Formula & Space group & System & lab value & Functional & Remark & Hole mass (harmonic mean over directions) [m_e] \\
\hline
AlGaN$_2$ & P3m1, #156 & - & - & rSCAN & - & 0.668 \\
wurtzite cadmium(II) selenide & - & - & hole mass = 0.6 m_e (density-of-states) & DFT-PBEsol & - & 0.147 \\
Al2AsSb & Pmn21 & -3% uniaxial strain along [010] & - & DFT-PBE & - & 0.315 \\
scandium orthoaluminate & R-3, #148 & - & - & DFT (LDA) & doubtful & 1.951 \\